First-principles data

r²SCAN+U+rVV10 gives ordered Ba0.5Sr0.5NiO3 (P-6m2) a magnetization M of 0.0 μB/atom.

r²SCAN+rVV10 gives Y2BiPo (R-3m) a magnetization M of 0.0 μB/atom.